{"formula": "gaseous SeMe2", "case": "name: dimethylselenium", "xc": "ωB97X-D3(BJ)", "Hirshfeld charge q(Se) [e]": 0.00, "Hirshfeld charge on each CH3 ligand [e]": 0.00}